{"formula": "CuWSe4", "sg": "P2/c, no. 13", "xc": "LDA", "N(E) within ~0.4 eV of EF [states/eV per atom]": 0.579}
{"formula": "Ti3NiPd2Ge3", "sg": "Amm2, no. 38", "xc": "r²SCAN-L", "N(E) within ~0.4 eV of EF [states/eV per atom]": 0.660, "formation energy referenced to the P-62m phases of TiPdGe and TiNiGe [meV atom⁻¹]": 2.610}
{"formula": "Zr4TeSe3", "sg": "I4mm, no. 107", "xc": "r2SCAN", "N(E) within ~0.4 eV of EF [states/eV per atom]": 0.559, "largest normal-mode wavenumber at the simulation cell's Brillouin-zone center [cm^-1]": 224.5, "formation energy referenced to the P4/nmm phases of ZrSe and ZrTe [meV atom⁻¹]": 12.74}
{"formula": "YInSc2Te2", "sg": "P4mm, no. 99", "xc": "r²SCAN+rVV10", "N(E) within ~0.4 eV of EF [states/eV per atom]": 0.823}
{"formula": "MoWV8", "sg": "P-1, no. 2", "xc": "SG4", "N(E) within ~0.4 eV of EF [states/eV per atom]": 1.349}
{"formula": "ZrTiAgCu", "sg": "P4mm, no. 99", "xc": "r2SCAN", "N(E) within ~0.4 eV of EF [states/eV per atom]": 0.579, "largest normal-mode wavenumber at the simulation cell's Brillouin-zone center [cm^-1]": 271.8, "formation energy referenced to the P4mm phases of Ti2AgCu and Zr2AgCu [meV atom⁻¹]": 16.16}
{"formula": "AuGeSb", "sg": "P213, no. 198", "xc": "HSE06", "remark": "doubtful", "N(E) within ~0.4 eV of EF [states/eV per atom]": 0.286}
{"formula": "Y2Ti2SiGe", "sg": "Imma, no. 74", "xc": "PBEsol", "N(E) within ~0.4 eV of EF [states/eV per atom]": 1.076, "arithmetic mean of the Voigt and Reuss shear moduli [GPa]": 49.56, "E_VRH [GPa]": 126.7, "largest normal-mode wavenumber at the simulation cell's Brillouin-zone center [cm^-1]": 304.4, "formation energy referenced to the P4/nmm phases of YTiGe and YTiSi [meV atom⁻¹]": 0.094, "Poisson's ratio νH in the Hill approximation": 0.278}